| Compound | Case | Method | Remark | Core-level N 1s binding energy (from the vacuum level of the adsorbate-free surface, calibrated to one measured line) [eV] | Core-level N 1s binding-energy shift (relative to the substrate's own line) [eV] |
|---|---|---|---|---|---|
| β-Si3N4(0001) with 6.0 NH2 and 6.0 NH per nm² | surface N atom (bonded to 2 Si, and to Al of the adsorbate; 1.4 Å below the adsorbate-free surface's top heavy atom) beside the adsorbed product of the step N-AlMe2* + NH3 → N-AlMe(NH2)* + CH4 (earlier: AlMe3 monomer binds at N-H and loses Me as CH4), coverage 0.67 per nm² | PBEsol ΔSCF on r²SCAN+rVV10 geometries | its lab check passed, but had no case like this; the product may have lower forms | 400.10 | -0.45 |